Computed values

compound	case	theory	remark	result
SiHF3(ads) → SiF3(ads) + H(ads) on the Rh(100) surface	-	r2SCAN+rVV10//rev-vdW-DF2	the same calculation in rev-vdW-DF2 missed its lab check; it probably has a faster way to split; no saddle was found on the path	forward barrier on the proposed reaction coordinate, measured from the adsorbed reactant 0.09 eV; highest energy on the proposed pathway, relative to the vapour-phase reactant -0.24 eV
reaction Ti(CH3)2Cp2* → Ti(cyclo[CCHCHCHCH])(CH3)2(Cp)* + H* on Si-terminated C54-TiSi2(111) precovered with 3.9 N(CH3)2 per nm²	supercell area of 1.82 nm²	RPBE//rev-vdW-DF2	the surface itself rearranges; the layer rearranges into a higher form than its reference, and a lower one may exist; the search may have missed a lower arrangement of the layer; the barrier may be far too high, as the top wasn't joined to the reactant; no saddle, as the path falls straight to the products; the reactant is unbound in this method, so this means little	forward barrier on the proposed reaction coordinate, measured from the adsorbed reactant 3.83 eV
RuOF4* → RuF4* + O* on Ru(0001) precovered with 11.8 Si/nm²	supercell area of 1.02 nm²	r2SCAN+rVV10//rev-vdW-DF2	the same calculation in rev-vdW-DF2 missed its lab check on clean surfaces' barriers; the surface itself rearranges; an adsorbed state may be short-lived; it may split as it lands; the layer has a lower arrangement that the search missed; no saddle was found on the path; further bonds break past the saddle	forward barrier on the proposed reaction coordinate, measured from the adsorbed reactant 0.00 eV
reaction Hf(cyclo[CCHCHCHCH])(N(CH3)2)3* → Hf(N(CH3)2)3* + cyclo[CCHCHCHCH]* on Hf/N-terminated HfN(100)	-	optB88-vdW//rev-vdW-DF2	the same calculation in rev-vdW-DF2 missed its lab check; an adsorbate's ring lies on the surface, and has nearly left its metal; no saddle was found on the path; the top lies below the separated reactants or products	forward barrier on the proposed reaction coordinate, measured from the adsorbed reactant 0.63 eV
O transfer to the surface (MoO2Br2* → MoOBr2* + O*) on the Si-terminated Mo3Si(110) slab with a preadsorbed Br layer of 7.4 atoms nm⁻²	supercell area of 1.35 nm²	rev-vdW-DF2	this method missed its lab check on clean surfaces' barriers; the layer rearranges into a higher form than its reference, and a lower one may exist; no saddle, and the path may rise further	forward barrier on the proposed reaction coordinate, measured from the adsorbed reactant 0.64 eV
surface step Co(CO)3(NO)(ads) → Co(CO)3(ads) + NO(ads) on Al/Co-terminated CoAl(110) with a preadsorbed CH3CH(CH2)CH3 coverage of 2.2 nm⁻²	supercell area of 0.91 nm²	optB88-vdW//rev-vdW-DF2	the same calculation in rev-vdW-DF2 missed its lab check on clean surfaces' barriers; an adsorbed state may be short-lived; it may split as it lands; the layer rearranges into a higher form than its reference, and a lower one may exist; the barrier may be far too high, as the top wasn't joined to the reactant; no saddle, as the path falls straight to the products	forward barrier on the proposed reaction coordinate, measured from the adsorbed reactant 0.40 eV
CH3CH(CH2)CH3 transfer from adsorbed Al(CH3CH(CH2)CH3)(Cp) to the Al/Ru-terminated RuAl(110) surface leaving adsorbed Al(Cp)	-	RPBE//rev-vdW-DF2	an adsorbate's ring lies on the surface, and has nearly left its metal; the barrier may be far too high, as the top wasn't joined to the reactant; no saddle, as the path falls straight to the products	forward barrier on the proposed reaction coordinate, measured from the adsorbed reactant 1.14 eV
surface step Cu(CH3C(O)CHC(CH2)O)_ads → Cu_ads + CH3C(O)CHC(CH2)O_ads on Al/Cu-terminated θ-CuAl2(101)	-	rev-vdW-DF2	this method missed its lab check; no saddle, as the path falls straight to the products	forward barrier on the proposed reaction coordinate, measured from the adsorbed reactant 0.18 eV
surface reaction AlCl3* → AlCl2* + Cl* on aluminum-terminated Al3Ti(110) precovered with 3.6 CH3CH(CH3)O/nm²	supercell area of 1.4 nm²	rev-vdW-DF2	this method missed its lab check on clean surfaces' barriers; the layer rearranges into a higher form than its reference, and a lower one may exist; an adsorbed state may be short-lived; no saddle was found on the path	forward barrier on the proposed reaction coordinate, measured from the adsorbed reactant 0.14 eV
the reaction Al(C2H5)3* → Al(C2H5)2* + C2H5* on Al-terminated Al3Ta(110) precovered with 17.9 Ta per nm²	1.4 nm² cell	optB88-vdW//rev-vdW-DF2	the same calculation in rev-vdW-DF2 missed its lab check on clean surfaces' barriers; an adsorbed state may be short-lived; it may split as it lands; no saddle, as the path falls straight to the products; the top lies below the separated reactants or products	forward barrier on the proposed reaction coordinate, measured from the adsorbed reactant -0.08 eV
reaction AlH2(acac)* → AlH2* + acac* on Al/Cu-terminated η2-CuAl(001) (axes b < c < a)	acac: acetylacetonate	rev-vdW-DF2	this method missed its lab check; no saddle was found on the path	forward barrier on the proposed reaction coordinate, measured from the adsorbed reactant 1.39 eV; highest energy on the proposed pathway, relative to the vapour-phase reactant -1.32 eV
BH3(a) → BH2(a) + H(a) on Ir(111) precovered with 1.9 hexafluoroacetylacetonato ligands/nm²	1.61 nm² cell, hfac: hexafluoroacetylacetonate	rev-vdW-DF2	this method missed its lab check on clean surfaces' barriers; no saddle was found on the path	forward barrier on the proposed reaction coordinate, measured from the adsorbed reactant 0.21 eV; peak energy of the proposed pathway relative to the adsorbed products at infinite separation 0.16 eV
Al(C2H5)2F* → Al(C2H5)F* + C2H5* on Al-terminated NiAl(100)	-	optB88-vdW//rev-vdW-DF2	the same calculation in rev-vdW-DF2 missed its lab check; no saddle, as the path falls straight to the products; the top lies below the separated reactants or products	forward barrier on the proposed reaction coordinate, measured from the adsorbed reactant -0.05 eV; highest energy on the proposed pathway, relative to the vapour-phase reactant -2.21 eV
the reaction SiH4* → SiH3* + H* on Ni-terminated δ-Ni2Si(100) (axes b < a < c) precovered with 2.9 CH2CHCH2 per nm²	1.05 nm² cell	RPBE//rev-vdW-DF2	the layer rearranges into a higher form than its reference, and a lower one may exist; no saddle was found on the path	forward barrier on the proposed reaction coordinate, measured from the adsorbed reactant 0.03 eV; peak energy of the proposed pathway relative to the adsorbed products at infinite separation 0.06 eV; highest energy on the proposed pathway, relative to the vapour-phase reactant -0.42 eV; change in peak energy of the proposed reaction pathway from the clean surface, both referenced to the gas phase 0.66 eV
the reaction MoH2Cp2* → MoHCp2* + H* on Mo(321) precovered with 10.8 O per nm²	1.67 nm² cell	RPBE//rev-vdW-DF2	an adsorbate's ring lies on the surface, and has nearly left its metal; an adsorbed state may be short-lived; it may split as it lands; no saddle, as the path falls straight to the products; the reactant is unbound in this method, so this means little	forward barrier on the proposed reaction coordinate, measured from the adsorbed reactant 0.07 eV
elementary reaction cyclo[CH(SiI)CHCHCHCH]_ads → cyclo[CH(Si)CHCHCHCH]_ads + I_ads over Mo/Si-terminated tetragonal-phase MoSi2(110)	-	RPBE//rev-vdW-DF2	no saddle, as the path falls straight to the products	forward barrier on the proposed reaction coordinate, measured from the adsorbed reactant 0.01 eV